{"formula": "Ba2BiSbO6", "sg": "C2/m", "case": "(010) surface, 12.0 Å film", "xc": "SevenNet-0+D3(BJ) (machine-learned potential)", "surface energy [J/m2]": 1.06}
{"formula": "Hf4Zr2C5", "sg": "R-3m", "case": "V substituting for Hf (site 1 of 2), 1 in 12", "xc": "r²SCAN+SOC", "remark": "doubtful: it includes the strain energy of another functional's geometry", "substitution energy [eV]": -0.11}